DFT results

formula; symmetry; case; functional; remark; result
K2Li2ZrTe4 (potassium lithium zirconium telluride); C222; Sc replacing Zr, 1 in 4; DFT-LDA; -; "theoretical widest gap near the Fermi level 1.349 eV; theoretical gap between filled and empty levels 0.000 eV"
BiYO2I2; -; Br replacing I (next to 1 Bi, 4 I, 4 O and 4 Y) in a sheet, 1 in 8; DFT (PBEsol); doubtful; ionization energy 6.2 eV
lithium aluminum oxide (LiAlO2); I41/amd; (110) slab, 6.9 Å film; SCAN+rVV10; -; ionization energy 5.8 eV
Au3In3Sb (gold indium antimonide); R-3; (0001) slab, 11.2 Å film; r2SCAN+D3(BJ)-ATM; -; work function 4.3 eV